| compound | symmetry | functional | E_form [eV/atom] |
|---|---|---|---|
| InV₃O₈ | Pnnm | PBE+U | -2.33 |
| ThPt₂Ge₂ | I4/mmm | PET-OMat-S (machine-learned potential) | -0.82 |